Computed values

Crystal & Symmetry & Functional & Result \\
\hline
Tl2MgH4 & I4/mmm & MACE-MPA-0 (machine-learned potential) & mean atomic volume 16.2 Å³ per atom \\
InCuO & R$\bar{3}$m, no. 166 & r2SCAN meta-GGA & ΔE$_{f}$ -0.48 eV atom⁻¹ \\